| Crystal | Symmetry | Theory | Result |
|---|---|---|---|
| Au1 Ni1 Zn1 | P2₁/m | DFT (r2SCAN) | imaginary part of the interband dielectric function at 3 eV 11; imaginary part of the interband dielectric function at 5 eV 6.9 |
| C1 Ru1 Sc2 Sn1 | P4/mmm | DFT (r2SCAN) | imaginary part of the interband dielectric function at 0.5 eV 37; imaginary part of the interband dielectric function at 0.75 eV 26; imaginary part of the interband dielectric function at 1 eV 22; imaginary part of the interband dielectric function at 1.25 eV 20; imaginary part of the interband dielectric function at 1.5 eV 18; imaginary part of the interband dielectric function at 2 eV 13 |
| Fe2 Ir1 Pt1 | I4/mmm | DFT (r2SCAN) | imaginary part of the interband dielectric function at 0.5 eV 15; imaginary part of the interband dielectric function at 0.75 eV 17; imaginary part of the interband dielectric function at 1 eV 39; imaginary part of the interband dielectric function at 1.25 eV 43; imaginary part of the interband dielectric function at 1.5 eV 41; imaginary part of the interband dielectric function at 2 eV 50 |
| PrNi2In | Pmma | DFT (r2SCAN) | imaginary part of the interband dielectric function at 0.5 eV 83; imaginary part of the interband dielectric function at 0.75 eV 57; imaginary part of the interband dielectric function at 1 eV 40; imaginary part of the interband dielectric function at 1.25 eV 31; imaginary part of the interband dielectric function at 1.5 eV 22; imaginary part of the interband dielectric function at 2 eV 18 |
| Ag1 Au6 Mg5 | Immm | DFT (r2SCAN) | imaginary part of the interband dielectric function at 3 eV 2.8; imaginary part of the interband dielectric function at 5 eV 2.9 |
| Fe1 Mn3 | Cmmm | DFT (r2SCAN) | imaginary part of the interband dielectric function at 0.5 eV 56; imaginary part of the interband dielectric function at 0.75 eV 46; imaginary part of the interband dielectric function at 1 eV 33; imaginary part of the interband dielectric function at 1.25 eV 28; imaginary part of the interband dielectric function at 1.5 eV 33; imaginary part of the interband dielectric function at 2 eV 29 |
| Lu1 Ni1 | Pnma | DFT (r2SCAN) | imaginary part of the interband dielectric function at 0.5 eV 46; imaginary part of the interband dielectric function at 0.75 eV 57; imaginary part of the interband dielectric function at 1 eV 34; imaginary part of the interband dielectric function at 1.25 eV 33; imaginary part of the interband dielectric function at 1.5 eV 28; imaginary part of the interband dielectric function at 2 eV 20 |
| AuSiTe | Pnma | r²SCAN+rVV10 | imaginary part of the interband dielectric function at 3 eV 10; imaginary part of the interband dielectric function at 5 eV 9.7 |
| Bi3 Ir2 Mg8 | Cmmm | DFT (r2SCAN) | imaginary part of the interband dielectric function at 3 eV 11; imaginary part of the interband dielectric function at 5 eV 7.5 |
| Al2 Au5 Sr1 | Immm | DFT (r2SCAN) | imaginary part of the interband dielectric function at 3 eV 5.1; imaginary part of the interband dielectric function at 5 eV 4.6 |
| Hf1 N2 Sn2 Zr3 | P3m1 | DFT (r2SCAN) | imaginary part of the interband dielectric function at 3 eV 13; imaginary part of the interband dielectric function at 5 eV 7.9 |
| Ba2 Ir1 N2 Rh1 | Pmmm | DFT (r2SCAN) | imaginary part of the interband dielectric function at 3 eV 7.1; imaginary part of the interband dielectric function at 5 eV 3.8 |
| B6 Nb3 W2 | Cmmm | DFT (r2SCAN) | imaginary part of the interband dielectric function at 3 eV 15; imaginary part of the interband dielectric function at 5 eV 13 |
| Ag3 Ga8 Mg3 | Immm | DFT (r2SCAN) | imaginary part of the interband dielectric function at 3 eV 16; imaginary part of the interband dielectric function at 5 eV 3.6 |
| S3 Te1 Y4 | P6₃/mmc | DFT (r2SCAN) | imaginary part of the interband dielectric function at 0.5 eV 107; imaginary part of the interband dielectric function at 0.75 eV 48; imaginary part of the interband dielectric function at 1 eV 25; imaginary part of the interband dielectric function at 1.25 eV 19; imaginary part of the interband dielectric function at 1.5 eV 22; imaginary part of the interband dielectric function at 2 eV 5.7 |
| Au2 Pd3 Zr1 | Cmmm | DFT (r2SCAN) | imaginary part of the interband dielectric function at 0.5 eV 17; imaginary part of the interband dielectric function at 0.75 eV 20; imaginary part of the interband dielectric function at 1 eV 27; imaginary part of the interband dielectric function at 1.25 eV 28; imaginary part of the interband dielectric function at 1.5 eV 30; imaginary part of the interband dielectric function at 2 eV 22 |